First-principles data

- hcp Co in P6₃/mmc, #194, (0001) plane strained biaxially by +1.2%: PET-OMat-S (machine-learned potential) frequency of the lowest Γ-point optical mode (negative values denote imaginary frequencies) 150.8 1/cm
- In₈Se₅S₃ in P3m1, #156: MACE-MPA-0+D3(BJ) (machine-learned potential) frequency of the lowest Γ-point optical mode (negative values denote imaginary frequencies) 13.03 1/cm
- MoS₂, 2D sheet: AM05 frequency of the lowest Γ-point optical mode (negative values denote imaginary frequencies) 287.1 1/cm
- zincblende BN, (001) plane strained biaxially by +1%: GFN1-xTB (tight binding) frequency of the lowest Γ-point optical mode (negative values denote imaginary frequencies) 986.7 1/cm
- tetragonal ZrOS, under uniaxial strain of -3% in the [110] direction, other dimensions fixed: PBE frequency of the lowest Γ-point optical mode (negative values denote imaginary frequencies) 164.7 1/cm
- RbBa2PCl2 in P-6m2, on the lattice of CsBa2PCl2: PET-OMat-S (machine-learned potential) frequency of the lowest Γ-point optical mode (negative values denote imaginary frequencies) 31.90 1/cm
- GeSi₂N₄ in Imma, #74, sheared by +3.38% between the [010] and [001] axes: PBEsol frequency of the lowest Γ-point optical mode (negative values denote imaginary frequencies) 171.7 1/cm, mean clamped-ion dielectric constant 5.820, direction-averaged n(0) 2.413
- MgZn2O3 in R3, at 5 GPa: PBEsol frequency of the lowest Γ-point optical mode (negative values denote imaginary frequencies) 100.4 1/cm, mean clamped-ion dielectric constant 4.069, direction-averaged n(0) 2.017